{"formula": "monoclinic ZnMg₅S₅Se", "sg": "P2, monoclinic", "xc": "DFT (PBEsol)", "average Mg-site bond length (4 nearest neighbors) [Å]": 2.466}
{"formula": "CuMgO2", "sg": "P-6m2", "xc": "DFT-LDA", "remark": "doubtful", "average Mg-site bond length (4 nearest neighbors) [Å]": 2.000}